Simulation summary

Calculations on the gas-phase dissociation AlMe2(hmds)⁻ → AlMe(hmds)⁻ + CH3 (hmds: bis(trimethylsilyl)amido) with ωB97M-V//ωB97X-D3(BJ) (remark: not checked against measurements; the ion is at best metastable) yield a D(0 K) of 2.31 eV.

With ωB97M-V//ωB97X-D3(BJ), we obtain for the gas-phase dissociation Co(MeCp)(C4H6)⁺ → Co(C4H6)⁺ + MeCp (ligand: butadiene) (remark: not checked against measurements; the double hybrid and the other functionals disagree) a D(0 K) of 3.65 eV.

Calculations on the gas-phase dissociation SeMe(NiPr2)⁺ → SeMe + NiPr2⁺ (rearranged) with ωB97M-V//ωB97X-D3(BJ) (remark: not checked against measurements; the ion is at best metastable) yield a D(0 K) of -0.49 eV.

With ωB97M-V//ωB97X-D3(BJ), we obtain for the gas-phase dissociation Co(CO)2(NO)(thf)⁻ (in loosely held pieces) → Co(CO)2(thf) + NO⁻ (thf: tetrahydrofuran) (remark: not checked against measurements; spin-contaminated) a D(0 K) of 2.74 eV.